monoclinic O<sub>2</sub>Zr (P2<sub>1</sub>/c), Y<sub>Zr</sub>-C<sub>O</sub> complex, charge 0, at a 3-fold site of O, C1 symmetry, local vibrational mode: the only one, mainly a stretch of O-C by RPBE at r2SCAN's lattice (remark: its lab check passed, but had no case like this) → wave number within the harmonic approximation 902 1/cm
Zr-site V in amorphous Ru<sub>50</sub>Zr<sub>50</sub>, averaged over sites by r2SCAN (remark: this method missed its lab check; a learned potential made the glass; only 1 site gave a value; sites were chosen for an easy hop of the host's atom) → activation energy of the vacancy hop relative to that of Zr itself (difference in barriers minus vacancy binding) 0.36 eV
InGaZnO<sub>4</sub> in the amorphous phase, Zn atom (bonded to 4 O; 3.57 Å from the defect) at an O vacancy with one H 2.6 Å away (charge -1; as H on metal; the missing O was bonded to 1 In, 1 Ga and 1 Zn; the metals nearest to the vacant site are In at 1.5 Å, Ga at 1.6 Å, Ga at 2.6 Å, Ga at 3.5 Å and Ga at 3.6 Å) by HSE06 on r2SCAN geometries (remark: such values missed their lab check; a learned potential made the glass; the structure isn't a minimum in HSE06; metals trap two of the electrons, and in HSE06 such forms are almost never as stable as charge +1) → zinc-67 quadrupolar coupling C_Q 22.6 MHz
gas-phase reaction of MoBr<sub>4</sub> with CH<sub>3</sub>CH<sub>2</sub>I giving the oxidative-addition product Mo(C<sub>2</sub>H<sub>5</sub>)Br<sub>4</sub>I by ωB97X-D3(BJ) → Hirshfeld charge at the Mo center of the product 0.53 e
a-In-Ga-O (cation ratio In:Ga = 1:5), O atom (bonded to 1 In and 2 Ga; 3.24 Å from the defect) at an O vacancy holding two H (charge 0; as two H on metals; the missing O was bonded to 1 In and 2 Ga; nearest metals Ga at 2.0 Å, In at 2.0 Å, Ga at 2.4 Å, Ga at 3.0 Å and Ga at 3.2 Å) by r2SCAN (remark: not checked against measurements; a learned potential made the glass; with the core hole its sign may differ) → O 1s binding energy shift without final-state effects, relative to the O average in the defect-free film 0.21 eV, initial-state O 1s core-level shift (CLS) from the same atom's binding energy in the pristine structure 0.01 eV
Ir(CH<sub>2</sub>CHCH<sub>2</sub>)<sub>3</sub> adsorbed on CH<sub>2</sub>CHCH<sub>2</sub>-precovered Ir(111) with 3.1 CH<sub>2</sub>CHCH<sub>2</sub> per nm², cell cross-section 1.61 nm^2 by rev-vdW-DF2 (remark: this method missed its lab check on clean surfaces) → ΔE<sub>ads</sub> (negative for stable adsorption) -0.91 eV, adsorption energy penalty vs. the clean surface (positive = weaker binding) 0.45 eV
perovskite BaZrO<sub>3</sub> with 1 Zn and 2 Ta both substituting for Zr per 8 formula units, most stable ordering found, relaxed to zero stress, space group P4/mmm, pc axes ordered a ≤ b ≤ c, single domain at 0 K, clamped lattice by r2SCAN+rVV10 with PBEsol's Born charges and ε∞ (remark: not checked against measurements; its symmetry isn't settled) → effective k value along c over ±1 MV/cm 54.3, induced dipole moment per unit volume along c in a 1 MV/cm field 4.72 μC/cm2, stored energy density U under an electric field of 1 MV/cm along c 2.31 J/cm³
w-AlN, Re<sub>Al</sub> center, spin state with total moment 1 μB for defect charge -1 and 0 μB for defect charge -2, metastable form of the defect at charge -1 by DD-r2SCAN (remark: a lower electronic state was found; such values missed their lab check) → Franck–Condon relaxation energy in charge state -1 after a vertical transition from charge state -2 0.96 eV, electron–phonon coupling strength (Huang–Rhys factor) in charge state -1, from the geometry of charge state -2 35, accepting-mode phonon energy ħΩ for charge state -1, along the -1/-2 configuration coordinate 23 meV, Franck–Condon relaxation energy in charge state -2 after a vertical transition from charge state -1 1.02 eV, electron–phonon coupling strength (Huang–Rhys factor) in charge state -2, from the geometry of charge state -1 35, accepting-mode phonon energy ħΩ for charge state -2, along the -1/-2 configuration coordinate 25 meV
zinc-blende AsGa, Ag<sub>Ga</sub> center, N↑ − N↓ equivalent to 2 μB at q = 0 and 1 μB at q = -1 by r2SCAN (remark: the carrier changes its orbital on the way; such barriers missed their lab check, and real ones can be far lower) → E<sub>b</sub> (Marcus), electron capture, q = 0 1.60 eV, Marcus barrier for hole capture in charge state -1 0.10 eV
sapphire (Al<sub>2</sub>O<sub>3</sub>), Re<sub>Al</sub> center, charge -1, spin 1/2, about C1 symmetry, nucleus: Al with 6 O at 1.85 to 2.00 Å, 3.55 Å from the atom with the most spin by PBEsol on HSE06 geometries → e²qQ/h of ²⁷Al -5.13 MHz, net spin within the atom's Voronoi cell 0.005 electrons
bare Nb(110) substrate, ordered monolayer of the amine C12H27N (R-NH2 → RNH2*, R = dodecyl), Γ = 4.34 molecules nm⁻², 1/cell by BEEF-vdW on rev-vdW-DF2 geometries (remark: not checked against measurements) → SAM formation energy per molecule vs the unfunctionalized surface and gas-phase precursor (negative if exothermic) -1.51 eV, work function Φ of the uncoated substrate 4.68 eV
initially clean Ag(111) after adsorption of 20.8 H atoms per nm², removal of one surface atom as Ag(g), 0.86 nm^2 surface supercell by r2SCAN+rVV10 (remark: not checked against measurements; a rebuilt layer, which a real surface needn't reach; an upper bound) → ΔE<sub>rem</sub> (minimum over sites found, any ligands supplied by the surface) 3.64 eV
Si(100)-(2×1):H (one H per dimer atom), reaction Si-H* + Sn(iPr)(NMe2)3 → Si-Sn(iPr)(NMe2)2* + HNMe2 (ligand exchange on a hydrogen-ended surface), slab area 1.18 nm² per cell by r2SCAN+rVV10 (remark: its k-points omit Γ, so the gap may be too wide) → E<sub>LUMO</sub> of the reacted slab vs. vacuum (any gas-phase product removed) -3.34 eV
a-In-Zn-O (cation ratio In:Zn = 1:2), Zn atom (bonded to 4 O; 3.56 Å from the defect) at an O vacancy (charge 0; the missing O was bonded to 3 In and 2 Zn; nearest metals Zn at 1.6 Å, In at 1.9 Å, In at 2.4 Å, Zn at 2.4 Å and In at 2.7 Å) by r2SCAN (remark: such values missed their lab check; a learned potential made the glass; includes a lasting rearrangement of the glass) → zinc-67 quadrupolar coupling C_Q -8.9 MHz, EFG asymmetry parameter η 0.89
Rh at the Σ11 (332)[1-10] symmetric tilt grain boundary in bcc Mo, most stable site, one solute atom per 0.93 nm² by r2SCAN → shortest Rh–Mo interatomic distance involving the solute 2.54 Å, net atomic charge of the Rh solute (Bader) -1.07 e, Rh solute Voronoi volume 15.4 Å^3
bare α-quartz SiO2(0001), closed by siloxane bridges, etch step (*O)2SiF2 + HF(g) + H2O(g) → (*O)SiF3 + *OH + H2O(g) (HF breaking the Si-O back bond, with H2O as the proton's relay; once the site has reacted with 2 HF), 1.44 nm² cell by rev-vdW-DF2//r2SCAN+rVV10 (remark: r2SCAN+rVV10 missed its lab check on barriers; a better way to the gas may need less) → largest forward energy span between any two states of the reaction profile, including desorption 0.59 eV
amorphous In-Ga-Zn oxide (In:Ga:Zn = 2:3:1), O atom (neighbours Ga at 1.90 Å (which has 4 O), Zn at 2.03 Å (4 O), In at 2.08 Å (4 O), In at 2.41 Å (5 O); 2.58 Å from the defect) at an O vacancy (charge +2; the missing O was bonded to 4 In; nearest metals In at 2.0 Å, In at 2.3 Å, In at 2.3 Å, In at 2.4 Å and Ga at 3.8 Å) by LAK on r2SCAN geometries (remark: such values missed their lab check; a learned potential made the glass; includes a lasting rearrangement of the glass) → ¹⁷O C_Q -3.43 MHz, EFG asymmetry parameter η 0.59
SiH<sub>2</sub>I<sub>2</sub> adsorbate on Si-terminated TaSi<sub>2</sub>(10-12) bearing 6.5 I atoms nm⁻², cell cross-section 1.53 nm^2 by rev-vdW-DF2 (remark: the surface itself rearranges; an adsorbed state may be short-lived; it may split as it lands; the search may have missed a lower arrangement of the layer) → d(I–Si) in the adsorbate 2.46 Å, d(Si–H) in the adsorbate 1.49 Å
amorphous In-Ga-Zn oxide (In:Ga:Zn = 2:1:2), Zn atom (bonded to 4 O; 3.90 Å from the defect) at an O vacancy holding one H (charge +1; as H on metal; the missing O was bonded to 1 In and 3 Zn; nearest metals Zn at 1.9 Å, Zn at 2.3 Å, Zn at 2.5 Å, In at 2.8 Å and Zn at 3.8 Å) by r2SCAN (remark: not checked against measurements; a learned potential made the glass; without the cell's charged background, about 0.2 eV higher per unit of positive charge; with the core hole its sign may differ) → Zn 1s binding energy shift without final-state effects, relative to the Zn average in the defect-free film 0.20 eV, initial-state Zn 1s core-level shift (CLS) from the same atom's binding energy in the pristine structure -0.04 eV
HfN (Fm-3m), vanadium impurity atoms dissolved, rich limits from the elemental reference phases or the onset of spontaneous vacancy formation, neglecting secondary compound phases by r2SCAN (remark: this method missed its lab check) → Q (V_Hf mechanism, equilibrium, Hf-rich, from the most stable site) 4.89 eV, equilibrium activation energy Q for diffusion via Hf vacancies in the N-rich limit, measured from its lowest-energy site 4.01 eV
NTi (Fm-3m), (153) slab, unreconstructed vicinal of Ti-terminated (111), edge termination second lowest in energy in PBEsol at midpoint chemical potentials, minimum coordination 2 (on Ti), no excess or deficit relative to crystal and terraces by PBEsol (remark: not checked against measurements) → electron work function 3.36 eV [measured: NTi (Fm-3m): work function = 4.6 eV]
pristine CaO(100) surface, reaction Ca* + 2 HCl(g) + pyridine(g) → Ca vacancy holding 2 H + CaCl2(py)(g) (py = pyridine) at a top Ca atom (originally bonded to 5 O), 1.37 nm^2 surface supercell by RPBE//r2SCAN+rVV10 (remark: not checked against measurements) → overall reaction energy per removed atom -1.30 eV
an In vacancy near the interface of Al2O3 on In-terminated InP(001), 0.2 Å into the InP from interface 1, the upper cation-terminated (001) face of InP against Al2O3, at a site bonded to 3 O + 2 P, Fermi level at the VBM of InP, against tetragonal In by HSE06 (remark: one site in one model; a charge may be bound only by the small cell; a hybrid's energy for a metal is a doubtful reference; not checked against measurements) → formation energy for a defect charge of -2 5.48 eV
acetic-acid-assisted wet-etch step in which water cleaves the Si-O bond of SiF<sub>3</sub>-OSiH<sub>3</sub>, a cluster representing SiO<sub>2</sub>, 3 added explicit waters, c(etchant) = 1 mol/L, along the associative path by r2SCAN-D4/SMD//B3LYP-D4 (remark: this method missed its lab check) → ΔG of the reactant complex vs. separated reactants (25 °C) 20.2 kJ/mol, Gibbs free energy at 25 °C of adduct intermediate Int1 referenced to the infinitely separated reactants 7.8 kJ/mol, relative free energy of TS2 at 25 °C (Si-O bond formation, separated reactants taken as zero) 22.5 kJ/mol, Gibbs free energy of the second intermediate (adduct) relative to the separated reactants at 25 °C 1.4 kJ/mol, Gibbs free energy of TS3 (2 H transfers) relative to the separated reactants at 25 °C 9.4 kJ/mol, Gibbs energy ΔG at 25 °C of the third intermediate (an adduct) referenced to infinitely separated reactants 16.4 kJ/mol